DFT results

- tetragonal In3IBr2 [I4/mmm]: r2SCAN+rVV10 electron DOS mass mde 0.76 m_e, Nc at room temperature 1.7e+19 per cm³, energy distance from the lowest conduction band to the next 0.37 eV, effective mass (holes) 0.27 m_e, mh* (DOS) 0.74 m_e, NV (300 K) 1.6e+19 per cm³
- tetragonal V2Se [P4/nmm]: r2SCAN+rVV10 (remark: metallic, and in good metals electrons carry most of the heat) bulk-to-shear modulus ratio 1.63, speed of longitudinal sound waves 4.68 km/s, transverse sound velocity 2.72 km/s, mean sound speed 3.02 km/s, characteristic Debye temperature Θ 358 K, minimal lattice thermal conductivity (k_min) 0.89 W/(m·K)